Simulation summary

Ba2SrCaO8 (space group Immm, orthorhombic) was studied in r2SCAN meta-GGA (remark: doubtful: the cell and its end members may not have kept one structure), where its enthalpy of mixing ΔH_mix from the Cmmm end members BaSrO4 and BaCaO4 equals -5.504 meV per atom.